DFT results

Q: What does r2SCAN+SOC give for Sb substituting for Sn in TiNbZnSn (space group Pmmm) (1 in 8)?
A: The density of states within about 0.4 eV of the Fermi level is 0.476 states/eV per atom.

Q: What does BEEF-vdW give for Hf substituting for Zr in Zr2N2Te (space group P-3m1) (1 in 12)?
A: The density of states within about 0.4 eV of the Fermi level is 0.122 states/eV per atom.